At the PBE level, a neutral Ti-on-Zr antisite in ZrTiSi4 (F222) (36-atom cell) shows a near-Fermi-level density of states (DOS, window half-width ≈ 0.4 eV) of 0.357 states/eV per atom.

According to LDA, B substituting for C in Nb2AlC MAX phase (P63/mmc) (12.5% B) has a near-Fermi-level density of states (DOS, window half-width ≈ 0.4 eV) of 0.373 states/eV per atom.

According to PBE, CsCl-type TlCa has a near-Fermi-level density of states (DOS, window half-width ≈ 0.4 eV) of 0.513 states/eV per atom.

According to r2SCAN, AgCoAs$_{4}$ (R$\bar{3}$m) has a near-Fermi-level density of states (DOS, window half-width ≈ 0.4 eV) of 0.448 states/eV per atom.